DFT results

Crystal  Symmetry  Case  Method  Electron-phonon coupling λ
hexagonal ordered Sc1.5Ga0.5N  P63/mmc  -  linear response in r²SCAN  1.16
cubic ThCu2In  Fm-3m  -  linear response in r²SCAN  0.55
tetragonal Ti4Al5  I4/mmm  -  linear response in r²SCAN  0.55
rhombohedral Hf2Ti2C3  R-3m  -  linear response in PBEsol  0.24
orthorhombic La3Al11  Immm  -  linear response in r²SCAN  0.27
rhombohedral In3SnO6  R-3  -  linear response in r²SCAN  0.25
orthorhombic Tc2Si  Pnma  spin-orbit: if heavy  linear response in r²SCAN  0.84
orthorhombic ErNiSn  Pnma  -  linear response in r²SCAN  0.394
K2CdIn7  P-4m2  -  linear response in r²SCAN  0.49
MnP-type PdGe  Pnma  -  linear response in PBEsol  0.297
La2Rh2Zn  C2/c  -  linear response in r²SCAN  0.548
Li2Ag7Ga3  I4/mmm  -  linear response in PBEsol  0.49
orthorhombic NaZnGa  Imm2  -  linear response in r²SCAN  0.385
monoclinic Sr2CaSi2N2  P21/m  -  linear response in r²SCAN  0.18
hexagonal DyPdZn  P-62m  -  linear response in r²SCAN  0.68
Zr2Cu  I4/mmm  -  linear response in r²SCAN  0.49